Computed values

Al2Rh13 in P-1 by r2SCAN => K0 258 GPa
nitrosonium hexafluorophosphate ((NO)(PF6)) in R3m by HSE06 => calculated band gap 4.07 eV